Simulation summary

| Compound | Symmetry | Case | Functional | Remark | Result |
|---|---|---|---|---|---|
| PdNiF$_6$(11$\bar{2}$0) slab | R$\bar{3}$, no. 148 | 12.3 Å thin film | r2SCAN | - | electron affinity 7.74 eV |
| NbWMo2 | F-43m | (110) surface, 6.7 Å film | HSE06 | - | work function 4.74 eV |
| Ag3AsSe4 | P-43m | Si substituting for As, 1 in 4 | r²SCAN+SOC | doubtful: it includes the strain energy of another functional's geometry | substitution energy -1.39 eV |
| AgCdInSe3 | Cm | (010) surface, 4.3 Å film | r2SCAN | - | electron affinity 3.88 eV |
| half-Heusler TiPtGe | F-43m | Ta substituting for Ge, 1 in 8 | r2SCAN | - | computed widest gap near the Fermi level 0.454 eV; computed gap between filled and empty levels 0.000 eV |
| SnAu$_2$F$_8$ | P$\bar{1}$, no. 2 | nanosheet, 2-layer stack | OFR2 | - | ionization energy 8.71 eV |
| Sn$_3$Ge$_8$Si | Cm, no. 8 | neutral native Sn interstitial, 36 atoms per supercell, pure elements as reference | LDA+SOC | doubtful: it includes the strain energy of another functional's geometry | defect formation energy 1.97 eV |
| In$_5$Ga$_2$As$_2$Sb$_5$ | R3m, no. 160 | neutral In vacancy (site 4 of 5), 42 atoms per supercell, pure elements as reference | SevenNet-l3i5 (machine-learned potential) | - | defect formation energy 1.08 eV |
| Ag2ClBr | I-42d | (110) surface, 6.4 Å film | HSEsol | - | ionization energy 7.28 eV |
| LaCu$_2$InO$_4$ | P$\bar{3}$m1, no. 164 | - | PBEsol | - | elastic Debye temperature 267.8 K |
| Cd$_6$S$_4$SeTe | R3, no. 146 | In substitutional on Cd (next to 3 S and 1 Se), sublattice concentration 1/12 | HSE06 | - | computed widest gap near the Fermi level 0.990 eV; computed gap between filled and empty levels 0.000 eV |
| YTaN$_2$ | R$\bar{3}$m, no. 166 | - | rev-vdW-DF2 | - | density of states within about 0.4 eV of the Fermi level 0.332 states/eV per atom |
| Mg$_2$HfO$_4$ | I4$_1$/amd, no. 141 | neutral Mg on the Hf site, 28 atoms/cell | MS-B86bl | - | net spin moment of the cell 1.998 μB; largest spin moment on one atom 0.373 μB |
| CZTSe | I$\bar{4}$2m, no. 121 | As substitutional on Cu, sublattice concentration 1/10 | r2SCAN | doubtful | substitution energy 2.88 eV |
| Pd$_6$ZnSi(100) slab | I4/mmm, no. 139 | 6.1 Å thin film | HSE03 | - | work function 5.02 eV |
| IrZn8 | I4/mmm | - | PET-MAD-S 1.6 (machine-learned potential) | - | shear modulus (Hill average) 17.91 GPa; Young's modulus (Hill average) 50.65 GPa; elastic constant C11 115.6 GPa; elastic constant C12 86.18 GPa; elastic constant C13 90.56 GPa; elastic constant C33 117.2 GPa |